First-principles data

compound  symmetry  system  method  result
InGa2PAs2  P3m1  Mg_Ga (next to 1 As and 3 P), 1 in 8  PBE  a-axis length 4.106 angstrom; lattice constant c 10.20 angstrom; ⟨d⟩ from the doped site to its 4 NNs 2.552 angstrom; volumetric strain based on volume per atom 0.683 %
cubic MnZrF6  Fm-3m  In substituting for Zr, 1 in 4  PBEsol  a-axis length 8.145 angstrom; ⟨d⟩ from the doped site to its 6 NNs 2.106 angstrom; volumetric strain based on volume per atom -2.407 %